DFT results

- initially clean amorphous HfO₂ with 0.8 O atoms per nm² each replaced by 2 Br, in-plane supercell area: 1.20 nm2: r2SCAN+rVV10 (remark: one patch of a glass that a learned potential made) vacuum-referenced VBM of the slab's upper half -7.29 eV, vacuum-referenced CBM projected on the upper half of the slab -3.22 eV
- AlN(10-10), with one NH2 on each top Al and one H on each top N, after adsorbing 6.5 HF per nm², in-plane supercell area: 0.93 nm2: HSE06//r2SCAN+rVV10 vacuum-referenced VBM of the slab's upper half -6.46 eV, vacuum-referenced CBM projected on the upper half of the slab -0.75 eV
- amorphous Si₃N₄ with NH₂ and NH (rearranged, 3.4 HF adsorbed per nm²), in-plane supercell area: 1.16 nm2: HSE06//r2SCAN+rVV10 (remark: a rebuilt layer, which a real surface needn't reach; one patch of a glass that a learned potential made) vacuum-referenced VBM of the slab's upper half -6.23 eV, vacuum-referenced CBM projected on the upper half of the slab -0.82 eV
- rearranged form of fluorinated rutile TiO2(110), with terminal F and bridging F, after replacing 1.7 O per nm² by 2 F each, in-plane supercell area: 1.15 nm2: HSE06//r2SCAN+rVV10 (remark: a rebuilt layer, which a real surface needn't reach; sensitive to the slab's thickness) vacuum-referenced VBM of the slab's upper half -10.02 eV, vacuum-referenced CBM projected on the upper half of the slab -5.84 eV